First-principles data

r²SCAN+rVV10 run on (221)-oriented CsCl-type BaS surface (remark: perhaps lowered by a distortion) finished: surface energy σ = 0.68 J/m²
DFT (r2SCAN) run on B1 HfN finished: theoretical density = 13.86 g/cm^3, energy relative to the most stable decomposition products = 37 meV atom⁻¹, N(EF) = 0.30 per eV per atom [expt.: density = 14 g/cm³ (theoretical density)]
RPBE run on fcc La in Fm-3m, cubic finished: adsorption energy of CH3 calculated with the RPBE functional = 0.32 eV
an optimally tuned hybrid (PBE-based, with a spin-orbit correction) run on ZnLaCsTe3 in Cmcm, orthorhombic finished: min. direct gap minus Eg (optimally tuned hybrid DFT) = 0.06 eV
DFT (r2SCAN) run on Ru3Nb2Mg in P-3m1, trigonal finished: heat of formation = -0.40 eV per atom
DFT (r2SCAN) run on Sn2Gd in Cmcm, orthorhombic finished: theoretical density = 8.14 g/cm^3, energy relative to the most stable decomposition products = -13 meV atom⁻¹, cohesive energy = 4.10 eV per atom, N(EF) = 0.38 per eV per atom
r²SCAN+rVV10 run on PbK2O2 in P-1, triclinic finished: net spin moment = 0.00 Bohr magnetons per atom
DFT (r2SCAN) run on ScPtGe in Pnma finished: heat of formation = -1.15 eV per atom
r²SCAN+rVV10 run on La16FeCu15Sb32 in I-42m finished: heat of formation = -0.83 eV per atom
NEVPT2 run on Bi3In5O12 in Ia-3d finished: position of the Cr³⁺ ⁴T_2 absorption band = 2.108 eV, ⁴A2→⁴T1(F) transition energy of Cr³⁺ = 3.13 eV
DFT (r2SCAN) run on Cu3TaTe4 in P-43m finished: theoretical density = 6.91 g/cm^3, energy relative to the most stable decomposition products = -91 meV atom⁻¹, cohesive energy = 3.92 eV per atom
hybrid DFT (HSE06) run on ScBiSe3 in P21/m, monoclinic finished: atomic volume = 28.7 Å^3/atom
r²SCAN+rVV10 run on (0001)-oriented Sb2Se2S surface in R3m, rhombohedral finished: surface energy σ = 0.16 J/m²
RPBE run on Nb2Ta3 in I4/mmm, tetragonal finished: Ead of H using RPBE = -0.86 eV
DFT (r2SCAN) run on AlSiCN in P3m1, trigonal finished: B0 = 217 GPa
r²SCAN+rVV10 run on (001)-oriented Pr2CaTe4 surface in I-42d, tetragonal (remark: about 0.5 eV less on a face of like energy; 4f levels left out) finished: semi-local DFT electron affinity (EA) = 3.29 eV, semilocal ionization energy = 4.69 eV
hybrid DFT (HSE06) run on Cs2Te4O9 in I-42d, tetragonal finished: calculated direct gap Eg^dir = 3.91 eV, theoretical density = 5.02 g/cm^3, energy relative to the most stable decomposition products = -27 meV atom⁻¹
DFT (r2SCAN) run on Zr2NbGe2 in P4/mbm, (111) surface finished: work function = 4.11 eV
DFT (r2SCAN) run on (130)-oriented BeHf4N2 surface in Cmcm, orthorhombic finished: surface energy σ = 2.03 J/m²
G₀W₀@r²SCAN run on SnGeO4 in Cmmm, orthorhombic, start: r²SCAN finished: minimum direct G0W0 band gap (r2SCAN starting point) = 3.61 eV, difference between the direct and fundamental band gaps (G0W0 from r2SCAN) = 0.00 eV
r²SCANh run on Zn31SnO16S16 in C2 finished: calculated SOC-corrected band gap = 1.50 eV, theoretical density = 4.91 g/cm^3, energy relative to the most stable decomposition products = 94 meV atom⁻¹
r²SCAN+rVV10 run on (010)-oriented Nd3Se2I5 surface in Pnma, orthorhombic (remark: 4f levels left out) finished: VBM depth below vacuum = 6.49 eV
DFT (r2SCAN) run on AcSiSe3 in P21/c, monoclinic finished: high-frequency dielectric constant ε∞ (r2SCAN) = 6.34
DFT (r2SCAN) run on Mn3Co4Ge in I4/mmm finished: maximum on-site magnetic moment = 3.09 μB, μ_0M_s = 1.65 T, spin polarization ratio at the Fermi energy (absolute value) = 91 %, energy advantage of parallel spin alignment over the best alternative arrangement = 105 meV per magnetic atom